{"compound": "gas-phase dissociation WF6(NMe3) → WF6 + NMe3", "method": "r2SCAN-D4//ωB97X-D3(BJ)", "remark": "not checked against measurements", "bond dissociation energy at 0 K [eV]": 0.48}
{"compound": "the gas-phase silylation TiCl4 + Si2H6 → Ti(SiH3)Cl3 + SiH3Cl", "method": "ωB97X-D3(BJ)", "reaction entropy at 298 K and 1 bar [J/(mol K)]": 18.5, "zero-point contribution to the reaction enthalpy [kJ/mol]": 0.8}
{"compound": "wurtzite AlN doped with Be on 12.5% of cation sites and charge-compensated by vacancies on 4.17% of the N sites", "system": "fully relaxed, single Al42Be6N46 SQS", "method": "r2SCAN+rVV10", "remark": "this method missed its lab check", "electromechanical coupling kt² [%]": 6.8}
{"compound": "the reaction Ta(NH)Br4* + H* → Ta(NH)Br3* + HBr* on N-terminated ε-TaN(10-11)", "method": "optB88-vdW//rev-vdW-DF2", "remark": "this method puts whole depositions too far uphill", "reaction energy (each species adsorbed separately) [eV]": 1.73}